Ag2 Se1 Sr1 Te1 in #156 by PBEsol (remark: without LO-TO splitting) → highest phonon wavenumber at q = 0 (without LO–TO splitting) 152 cm-1
Fe2 Mn1 Pt1 in #139 by r²SCAN (remark: not the ground state) → lowest ω_opt(Γ) (< 0 if imaginary) 130.9 cm-1
Ca1 Pb4 S5 in #71 by PBEsol → E_form -0.89 eV/atom
Ga2 S2 Se1 in #109 by HSE06 → theoretical bandgap energy 3.44 eV
Mo1 N3 Y1 in #40, ε_biax = -1.5% in the (010) plane by r²SCAN → εs 22.6
Cd1 Hg2 Te4 Zn1 in #82 by MACE-MPA-0 (machine-learned potential) → atomic volume 35.0 Å³/atom
antiperovskite Ni₃ZnC, ε_biax = +0.8% in the (001) plane by HSE06 → theoretical bandgap energy 0.00 eV
Co2 Pb3 Sn1 in #42 by WC (remark: doubtful: it includes the strain energy of another functional's geometry) → alloy formation enthalpy from the I4/mcm parent compounds CoSn₂ and CoPb₂ 16.15 meV/atom
Al1 Ga1 Sb2 in #31 by LDA → E_form -0.16 eV/atom
Ag2 Ba3 Pd4 Sr1 in #5 by GAM → DOS near EF (about ±0.4 eV) 0.483 states/eV per atom, alloy formation enthalpy from the Immm parent compounds Sr₂Pd₂Ag and Ba₂Pd₂Ag 2.699 meV/atom
HgSO4 in Pmn21 by LDA → theoretical minimum direct energy gap 2.206 eV
Al2 Ba1 O9 Sr2 Zr1 in #164 by MACE-MPA-0 (machine-learned potential) → elastic constant C44 68.89 GPa, highest Γ-point phonon frequency of the simulation cell 704.4 cm-1, alloy formation enthalpy from the P-3m1 parent compounds Sr₃ZrAl₂O₉ and Ba₃ZrAl₂O₉ 7.036 meV/atom, Voigt-Reuss-Hill Poisson ratio ν_VRH 0.300, vL (polycrystal) 6.686 km/s, vt (polycrystal) 3.574 km/s